Q: What does r2SCAN meta-GGA give for a (110)-oriented surface of Sc₅ZrAu₄ (space group P4/mmm, no. 123) (t_film = 7.0 Å)?
A: The work function is 3.50 eV.

Q: What does r2SCAN meta-GGA give for Se substituting for Te (site 1 of 2) in Y8Bi3SbTe4 (space group R-3m) (1 in 8)?
A: The lattice constant a is 8.800 Å, the lattice constant c is 21.43 Å, the mean distance from the doped site to its 6 nearest neighbours is 3.041 Å and the change in volume per atom is -1.155 %.

Q: What does mBEEF give for neutral antisite Nb on the Zr sublattice (NbZr) (site 1 of 2) in Zr₂Ti₂NbN₅ (space group R3m, no. 160) (supercell of 40 atoms) (remark: doubtful: the cells may differ in a second way, such as a distortion that only some of them made, so their differences needn't come from the stated change)?
A: The density of states within about 0.4 eV of the Fermi level is 0.377 states/eV per atom.

Q: What does rev-vdW-DF2 give for Hf₂ZrTiN₄ (space group P3m1, no. 156) (remark: doubtful: it includes the strain energy of another functional's geometry)?
A: The formation energy is -1.98 eV per atom.

Task: estimate the rVV10 result for a neutral Au vacancy (2-fold site) in AuTeH (space group P-1) (36-atom cell, from the pure elements).
Answer: formation energy 0.60 eV

Task: estimate the HSE06 hybrid DFT result for a (11-20)-oriented surface of In₂Ga₃AsSb₄ (space group R3m, no. 160) (t_film = 6.6 Å).
Answer: calculated smallest direct gap 0.973 eV

Task: estimate the DFT (PBEsol) result for a substitutional Ag impurity at the Mo site (AgMo) in D019 MoIr₃ (1 out of 6).
Answer: density of states within about 0.4 eV of the Fermi level 0.624 states/eV per atom

Q: What does DFT-LDA give for a substitutional Bi impurity at the Sb site (BiSb) in InAlPSb (space group P3m1, no. 156) (Bi doping level: 5.56%)?
A: The density of states within about 0.4 eV of the Fermi level is 0.132 states/eV per atom.

Task: estimate the DFT (PBEsol) result for Cs2BaCd2Te4 (space group C2/m).
Answer: elastic Debye temperature 134.8 K

Q: What does HSE12s+SOC give for the (110) surface of Li2MgIn (space group Fm-3m) (7.0 Å film)?
A: The density of states within about 0.2 eV of the Fermi level is 0.412 states/eV per atom.

Task: estimate the r2SCAN meta-GGA result for Zr₃Ru₄Ga (space group P4/mmm, no. 123).
Answer: lattice constant a 3.229 Å and lattice constant c 12.59 Å

Q: What does HISS give for a (10-10)-oriented surface of MgZn₅Se₄Te₂ (space group P31m, no. 157) (t_film = 6.2 Å) (remark: doubtful: it includes the strain energy of another functional's geometry)?
A: The surface energy is 0.33 J/m².

Task: estimate the v2-sregTM result for a freestanding sheet of TaMn₂S₆ (space group C2/m, no. 12) (2 layers thick) (remark: doubtful: the k-mesh, or the interpolation on it, may be too coarse).
Answer: magnetic moment 0.58 μB per atom

Task: estimate the r2SCAN+rVV10 result for the (100) surface of InCrO3 (space group Pnma) (5.4 Å film) (remark: not the ground state).
Answer: magnetic moment 0.60 μB per atom

Task: estimate the DFT (PBEsol) result for a (100)-oriented surface of Np₂Ni₂In (space group P4/mbm, no. 127) (t_film = 7.0 Å) (remark: not the ground state).
Answer: magnetic moment 1.53 μB per atom

Task: estimate the r2SCAN meta-GGA result for a substitutional Ga impurity at the B site (GaB) in LaMn₂BSi₂ (space group P4/mmm, no. 123) (1 out of 4) (remark: doubtful: the cells may be in different spin or electronic states, so their differences needn't come from the stated change).
Answer: lattice constant a 4.213 Å, lattice constant c 5.547 Å, mean distance from the doped site to its 4 nearest neighbours 2.300 Å and change in volume per atom 12.26 %

Q: What does r2SCAN+SOC give for a substitutional Pb impurity at the Ge site (PbGe) in Cu₂GeS₃ (space group Imm2, no. 44) (1 out of 5) (remark: doubtful: it includes the strain energy of another functional's geometry)?
A: The substitution energy is 0.73 eV.

Q: What does MACE-MPA-0 (machine-learned potential) give for SrLa₂P (space group R3m, no. 160)?
A: The elastic constant C44 is 6.18 GPa, the Poisson's ratio (Hill average) is 0.331, the longitudinal speed of sound in a polycrystal is 3.150 km/s, the transverse speed of sound in a polycrystal is 1.582 km/s and the elastic Debye temperature is 156.1 K.

Task: estimate the DFT (PBEsol) result for a neutral Ge-on-Si antisite (site 2 of 5) in W3MoGeSi7 (space group Imm2) (36-atom cell, from the pure elements).
Answer: formation energy 0.72 eV

Task: estimate the r2SCAN meta-GGA result for a neutral O vacancy (VO) (next to 2 Nb and 1 Ti) in HfNb₂TiO₈ (space group C2, no. 5) (supercell of 36 atoms).
Answer: density of states within about 0.4 eV of the Fermi level 0.212 states/eV per atom, spin polarisation near the Fermi level 56.64 % and largest spin moment on one atom 0.440 μB

Task: estimate the r2SCAN+rVV10 result for a freestanding sheet of TaSnSSe₃ (space group Pm, no. 6) (1 ML) (remark: doubtful).
Answer: work function 5.27 eV

Task: estimate the PET-OMat-S (machine-learned potential) result for Cu₆Ru₆Nb₃Ir (space group P3m1, no. 156).
Answer: transverse speed of sound in a polycrystal 2.651 km/s and elastic Debye temperature 365.8 K

Q: What does PBEsol+D3(BJ) give for Te substituting for Se (site 1 of 3) in Bi3AsSe3 (space group P21/m) (1 in 12) (remark: doubtful: it includes the strain energy of another functional's geometry)?
A: The substitution energy is 0.07 eV.

Q: What does r2SCAN meta-GGA give for a (010)-oriented surface of Cs₂PbSbH (space group P2₁/m, no. 11) (t_film = 7.0 Å)?
A: The surface energy is 0.26 J/m².

Q: What does HSE06 hybrid DFT give for a (11-20)-oriented surface of SrMgAu₂Ge₂ (space group P-3m1, no. 164) (t_film = 8.9 Å)?
A: The work function is 3.89 eV.

Q: What does r2SCAN meta-GGA give for NaNiSO₄F (space group C2/c, no. 15) (remark: not the ground state)?
A: The lattice constant a is 6.581 Å, the lattice constant b is 8.524 Å and the lattice constant c is 7.079 Å.

Task: estimate the DFT (PBEsol) result for HgZn₄S₄Se (space group Imm2, no. 44).
Answer: calculated smallest direct gap 1.034 eV

Q: What does DFT (PBEsol) give for a substitutional F impurity at the N site (FN) in pyrite-type GeN₂ (space group Pa-3, no. 205) (1 out of 16)?
A: The substitution energy is -0.81 eV.

Q: What does r2SCAN meta-GGA give for Co₃Ga₂ (space group P4/mmm, no. 123) (remark: doubtful)?
A: The magnetic moment is 0.59 μB per atom.

Task: estimate the DFT-LDA result for Ag25Ge2 (space group I4/mmm) (middle pair) (remark: doubtful: it includes the strain energy of another functional's geometry).
Answer: interaction energy of the pair (negative for attraction) 0.025 eV

Q: What does HSE06 hybrid DFT give for a substitutional Ti impurity at the Bi site (TiBi) in FeBi₂O₆ (space group P4₂/mnm, no. 136) (1 out of 8)?
A: The density of states within about 0.4 eV of the Fermi level is 0.075 states/eV per atom, the spin polarisation near the Fermi level is -34.01 %, the net spin moment of the cell is 17.91 μB and the largest spin moment on one atom is 4.189 μB.

Task: estimate the HSE06 hybrid DFT result for a thin (110)-oriented layer of Ba₂CaTeO₆ (~12 Å thick).
Answer: calculated smallest direct gap 3.882 eV